Computed values

compound	symmetry	theory	result
Li3Ni2OsO6	C2/m	r²SCAN+U	sizes of spin moments (with spin-orbit coupling, Ni) 1.65 μB; sizes of spin moments (with spin-orbit coupling, Os) 1.36 μB
tetragonal Os3 Pu5	I4/mcm	r2SCAN	sizes of spin moments (with spin-orbit coupling, Os) 0.55 μB; net spin moment (with spin-orbit coupling) 23.72 μB per formula unit